Calculations on an ordered monolayer of the thiol C12H10S (R-SH → RS* + H*, R = biphenyl-4-yl, H* on a surface anion) on (-111) face of bare monoclinic HfO<sub>2</sub> (4.58 molecules/nm², 2 per cell) with BEEF-vdW on rev-vdW-DF2 geometries (remark: not checked against measurements; protons moved, so the layer isn't quite the equation's product) yield a monolayer formation energy per molecule from the uncoated substrate and the vapor (negative values favorable) of -1.00 eV.

Calculations on the reaction SiC* → C* + Si* on Al/Co-terminated CoAl(110) with RPBE//rev-vdW-DF2 yield an E<sub>a</sub> from the adsorbed reactant of 0.41 eV.

With r2SCAN+rVV10, we obtain for (2,4-dimethylpentadienyl)(ethylcyclopentadienyl)ruthenium adsorbed on a full inhibitor layer of butylphosphonic acid (bound by BuPO3H2 → PC4H10O3* + ½ H2; 5.6 per nm²), less one molecule per cell, on pristine (100) surface of TiN (cell footprint 1.78 nm²) a minimum molecule–inhibitor H–H distance of 2.20 Å, an elevation of the precursor's Ru above the highest non-hydrogen atom of the undisturbed layer of 2.9 Å and a net charge of the adsorbed molecule by Bader charge analysis of 0.00 e.

With ωB97M-V//ωB97X-D3(BJ), we obtain for the Zn(NiPr<sub>2</sub>)⁺ + Cl dissociation pathway of isolated ZnCl(NiPr<sub>2</sub>)⁺ (remark: not checked against measurements; a ground state's spin is unsure) an energy of dissociation at 0 K of 4.14 eV.

Calculations on GaN (P63mc) (wurtzite structure, under a constant hydrostatic pressure of 8 GPa, in tension along [0001], other stresses relaxed, stress and strain counted from the hydrostatic state) with r²SCAN yield a [2-1-10] lateral strain at a longitudinal tensile strain of 15% of -1.8 %, a [2-1-10] lateral strain at a longitudinal tensile strain of 15.8% of -1.7 %, a [2-1-10] lateral strain at a longitudinal tensile strain of 17.5% of -1.7 % and a [2-1-10] lateral strain at a longitudinal tensile strain of 20% of -1.3 %.

Calculations on the aqueous cleavage of the B-N bond of B(OH)2-NHBH2 (a cluster model of boron nitride) by HF (3 additional explicit water molecules, 1 M etchant, associative mechanism) with r2SCAN-D4/SMD//B3LYP-D4 (remark: this method missed its lab check) yield a Gibbs energy change ΔG for forming the prereaction complex from the separated reactants at 25 °C of 19.8 kJ mol⁻¹, a Gibbs free energy of the first transition state (B-F bond formation and H transfer) relative to the separated reactants at 25 °C of 51.9 kJ mol⁻¹, a relative Gibbs energy of intermediate 1 (adduct, 25 °C, separated reactants = 0) of 31.5 kJ mol⁻¹, a relative Gibbs energy of TS2 (hydrogen transfer, 25 °C, separated reactants as zero) of 57.2 kJ mol⁻¹, a free energy of intermediate 2 (an adduct) with respect to the isolated reactants at 25 °C of 42.9 kJ mol⁻¹ and a ΔG of the product complex vs. separated reactants (25 °C) of -17.5 kJ mol⁻¹.

With PBEsol, we obtain for w-GaN:B with B at 12.5% of cation sites (0 GPa, Ga<sub>42</sub>B<sub>6</sub>N<sub>48</sub> quasirandom supercell, single configuration, one polar domain) (remark: not checked against measurements; functionals disagree widely) a stress-form piezoelectric constant (e33) of 0.43 C/m².

With optB86b-vdW, we obtain for a bilayer of WSSe (Se-W-S from the bottom) on WSSe (S-W-Se from the bottom) midway between AbA BcB and AbA CaC stacking (registry given bottom first, anions in caps) (remark: not checked against measurements; sensitive to the choice of valence shells) a stacking energy relative to AbA BcB of 13.89 meV per unit cell and an interlayer gap Δz between the interfacial atomic planes of 3.359 Å.

With r2SCAN+rVV10, we obtain for polar orthorhombic (Pca21) ZrO2 with Gd on 6.25% of the cation sites and compensating vacancies on 1.56% of the O sites (clamped to the polar phase's (111) plane at -2% biaxial strain, in its own lowest orientation, one quasi-random Zr30Gd2O63 cell) (remark: the best-oriented polar phase is strongly distorted) an ECN of Gd of 7.5, a mean interatomic distance from Gd to its bonded neighbors of 2.344 Å, an ECN of Zr of 6.6, a mean interatomic distance from Zr to its bonded neighbors of 2.136 Å, an ECN of O of 3.4 and a mean interatomic distance from O to its bonded neighbors of 2.145 Å.

Calculations on an O atom (neighbours Ga at 1.83 Å (which has 4 O), Ga at 1.85 Å (3 O), Zn at 1.97 Å (4 O); 2.92 Å from the defect) at an O vacancy (charge +1; the missing O was bonded to 1 In, 1 Ga and 2 Zn; nearest metals Ga at 1.8 Å, Zn at 2.0 Å, In at 2.5 Å, Zn at 2.6 Å and Ga at 3.2 Å) in a-InGaZnO (In:Ga:Zn = 1:1:4) with r²SCAN (remark: not checked against measurements; a learned potential made the glass; this form is never the stable one in HSE06) yield a Fermi contact coupling A<sub>iso</sub> of ¹⁷O of -26.4 MHz, a smallest-magnitude ¹⁷O A-tensor principal component of -14.7 MHz, an intermediate-magnitude principal value of the ¹⁷O hyperfine tensor of -14.9 MHz and a ¹⁷O hyperfine coupling A<sub>zz</sub> (largest-magnitude principal value) of -49.6 MHz.

Calculations on the reaction HfCp(OMe)3 → C8H13HfO3* + H* (by C-H scission; HfCp(OMe)3 = (cyclopentadienyl)trimethoxohafnium) at a full inhibitor layer of aniline (bound by aniline → C6H6N* + ½ H2; 1.9 per nm²) on clean (0001) facet of Ru (cell footprint 1.57 nm²) with optB88-vdW//r2SCAN+rVV10 (remark: not checked against measurements) yield an energy of the transition state with respect to the separated reactants of -0.39 eV, an activation energy E<sub>a</sub> referenced to the adsorbed state of 0.66 eV, a ΔE‡ shift of the TS level by the inhibitor (inhibited − uninhibited, best site on each) of 1.42 eV and an energy of the adsorbed products relative to the separated reactants of -1.21 eV.

Calculations on the gas-phase dissociative ionization e⁻ + Zr(NMe2)3 → Zr(NMe2)2 + NMe2⁺ + 2 e⁻ with r2SCAN-D4//ωB97X-D3(BJ) (remark: not checked against measurements; a ground state's spin is unsure; the ion is taken intact, though it has a lower isomer) yield a thermochemical threshold E<sub>th</sub>(0 K) of 12.32 eV.

Calculations on a Si-centred dangling bond with O₂Si back-bonds near the interface of SiO<sub>2</sub> grown on Si(110) (1.4 Å into the amorphous SiO2 from interface 1, total charge 0, reaction: Si• + H2 → Si-H + H) with HSE06 (remark: one path at one site in one model; the released atom ends up bonded, not free; this method missed its lab check) yield a forward activation energy of 0.84 eV, a reverse activation energy of 0.82 eV and a ΔE = E<sub>final</sub> − E<sub>initial</sub> of 0.02 eV.

Calculations on the ligand redistribution SiH<sub>2</sub>Cl<sub>2</sub>(g) + AlH<sub>3</sub>(g) → SiH<sub>3</sub>Cl(g) + AlH<sub>2</sub>Cl(g) with ωB97X-D3(BJ) yield an entropy change from separated reactants to the transition state on the singlet potential energy surface at 298 K and 1 bar of -144.6 J/(mol K) and a ΔZPVE from the separated reactants to the singlet TS of 11.4 kJ mol⁻¹.

Calculations on a carbon dopant on a phosphorus site in ZB InP (using elemental reference phases for the atomic chemical potentials) with r2SCAN+rVV10 with HSE06 band edges (remark: not checked against measurements) yield a formation energy with the Fermi level at midgap of 3.12 eV and a q minimizing the formation energy E<sub>f</sub>(q) at E<sub>F</sub> = E<sub>g</sub>/2 above the VBM of -1 e.

Calculations on one Sr adatom on Stone-Wales-defective free-standing graphene with RPBE on r2SCAN+rVV10 geometries (remark: the same calculation in r2SCAN+rVV10 missed its lab check) yield a maximum binding energy over all sites, relative to the free atom (positive = bound) of 1.40 eV, a saddle-point energy for permeation relative to the free atom of 8.51 eV, an energy at the global minimum site vs. adatom on the pristine sheet of -1.03 eV and a transition-state energy for passing through the sheet, relative to an adatom on the pristine sheet of 8.88 eV.

Calculations on an O atom (bonded to 3 Ga; 2.55 Å from the defect) at an O vacancy (charge +2; the missing O was bonded to 4 Ga; nearest metals Ga at 1.9 Å, Ga at 2.1 Å, Ga at 2.4 Å, Ga at 2.6 Å and Ga at 3.1 Å) in Ga<sub>2</sub>O<sub>3</sub> in the amorphous state with r²SCAN (remark: not checked against measurements; a learned potential made the glass; without the cell's charged background, about 0.2 eV higher per unit of positive charge; with the core hole its sign may differ) yield an initial-state ΔBE(O 1s) vs. the O mean in the defect-free film of 0.43 eV and a defect-induced initial-state shift in the O 1s binding energy of the same atom of 0.48 eV.

Calculations on a molybdenum interstitial defect in 4H-SiC (total magnetization (μB): 2 for q = +2, 1 for q = +1) with r²SCAN (remark: the spin is unsure) yield a configuration-coordinate difference ΔQ between the q = +2 and q = +1 equilibrium geometries of 0.59 amu^½ Å and a ΔR<sub>max</sub> between charge states +2 and +1 of 0.04 Å.

Calculations on the band of the rock of NH2 bonded to Si (mixed with the motion of the slab's own bonds; Si-N stretch of NH2 bonded to Si; 9 modes per cell) on (101) surface of α-cristobalite SiO<sub>2</sub> with 4.9 NH<sub>2</sub> groups per nm² (cell covering 1.6 square nanometres) with r2SCAN+rVV10 (remark: such values missed their lab check in r2SCAN+rVV10; one of several forms of this termination) yield an ω<sub>harm</sub> (intensity-weighted mean) of 915 cm^-1 and a harmonic wavenumber with deuterium substituted for hydrogen of 804 cm^-1.

Calculations on an O atom (bonded to 3 In and 1 Zn; 2.49 Å from the defect) at an O vacancy holding one H (charge -1; as H on metal; the missing O was bonded to 1 In and 2 Ga; nearest metals Zn at 1.7 Å, In at 1.8 Å, In at 2.3 Å, In at 2.4 Å and Ga at 3.5 Å) in a-InGaZnO (In:Ga:Zn = 4:1:1) with r²SCAN (remark: such values missed their lab check; a learned potential made the glass; metals trap two of the electrons, and in HSE06 such forms are almost never as stable as charge +1) yield a ¹⁷O C_Q of 1.79 MHz and a quadrupolar asymmetry parameter η<sub>Q</sub> of 0.40.

With r2SCAN ΔSCF on r2SCAN+rVV10 geometries, we obtain for a Cl atom (in Cl2H3HfN2; bonded to Hf; accepting an H bond from N; one of 2 alike) of the adsorbed product of the step N-HfCl3* + N2H4 → N-HfCl2(NHNH2)* + HCl (earlier: HfCl4 binds at N-H and loses Cl as HCl) on β-Si<sub>3</sub>N<sub>4</sub>(0001) termination carrying 6.0 NH<sub>2</sub> + 6.0 NH per nm² (coverage = 0.67/nm2) (remark: its lab check passed, but had no case like this; the product may have lower forms) a binding energy E<sub>b</sub> of the chlorine 2p3/2 level with respect to the vacuum level of the surface without adsorbates (calibrated to one measured line) of 202.04 eV.

With r2SCAN + Landauer transport, we obtain for C at the Σ7 (111) twist grain boundary in fcc Cu (solute in interstitial positions, 0.86 per nm² of boundary area) (remark: this method missed its lab check on pure metals' clean boundaries; the solute changed the boundary's structure; may not be converged) an impurity-induced excess boundary resistance (resistance × area) of 0.068 fΩ m², a Sharvin-corrected specific resistance of 0.172 fΩ m², an average probability of electron reflection of 16.1 % and a Landauer conductance per unit area of 0.9368 ×10¹⁵ S/m².

Calculations on gaseous SeMe(CF3) (name: methyl(trifluoromethyl)selenium) with binary-encounter-Bethe (BEB) theory on Hartree-Fock orbitals with an ωB97M-V threshold (remark: not checked against measurements) yield a ⟨σ<sub>ion</sub> v⟩ for Maxwellian electrons at kT_e = 2 eV of 2.6e-16 m³/s, a ⟨σ<sub>ion</sub> v⟩ for Maxwellian electrons at kT_e = 3 eV of 1.9e-15 m³/s, a ⟨σ<sub>ion</sub> v⟩ for Maxwellian electrons at kT_e = 5 eV of 1.2e-14 m³/s and a ⟨σ<sub>ion</sub> v⟩ for Maxwellian electrons at kT_e = 10 eV of 6.2e-14 m³/s.

With ωB97M-V//ωB97X-D3(BJ), we obtain for gaseous Si(OMe)2(OPh) (name: dimethoxo(phenoxo)silicon) (remark: not checked against measurements) an adiabatic electron affinity (AEA) of 1.97 eV.